Calculated properties

At the rev-vdW-DF2//r2SCAN+rVV10 level, the reaction SnH4(g) + H* → SnH3* + H2(g) (exchange with a surface group; the two bonds swap partners) at a surface Si atom that is rebonded to a step on H-covered Si(001)-2×1 with rebonded SB steps (4.73 nm² cell) (remark: not checked against measurements) shows a precursor-state adsorption energy before reaction (negative = bound) of -0.25 eV, an energy of the separated products relative to the separated reactants of -0.50 eV, a reaction energy excluding product desorption (separated reactants to adsorbed products) of -0.53 eV and a ΔE$_{des}$ of the gaseous product of 0.03 eV. According to HSE06-D3(BJ)//r2SCAN+rVV10 with a CCSD(T) cluster correction, the etch step (*O)SiF3 + H2O(g) → *OH + SiF3(OH)(g) (H2O breaking the last Si-O back bond; once the site has reacted with 2 HF) on SiO$_2$(101) (α-cristobalite, 4.9 F/nm²) (A$_{cell}$ = 1.63 nm²) (remark: not checked against measurements) has an adsorption energy of the pre-reaction complex (negative if exothermic) of -0.50 eV, a ΔE$_{rxn}$ with reactants and products at infinite separation of 0.28 eV, a final-state energy relative to the separated reactants (products still adsorbed) of -0.32 eV and an E$_{des}$ of the gaseous product of 0.59 eV.